Computed values

| Crystal | Symmetry | Functional | Result |
|---|---|---|---|
| tetragonal sodium copper actinium fluoride NaCu2AcF8 | I422 | r2SCAN | absolute local spin moment on Cu including SOC 0.76 μ_B |
| orthorhombic copper germanide Cu4Ge | Imma | r2SCAN | bare Drude plasma energy 6.53 eV; smallest principal Drude plasma energy ħω_p 6.07 eV; energy of the lowest plasmon mode 15.76 eV; plasmonic figure of merit −ε′/ε″ at 633 nm 0.80; solar absorptance of an opaque sample 29 %; daylight transmittance of a 10 nm film 28 % |
| monoclinic Zr-Mn-Ga compound Zr3MnGa3 | C2/m | r2SCAN | worst-axis ρ_0λ 41.0 ×10⁻¹⁶ Ω m² |
| tetragonal barium lanthanum manganese oxide BaLaMn2O6 | P4/mmm | HSE06 | calculated spin-resolved band gap (one channel) 3.97 eV |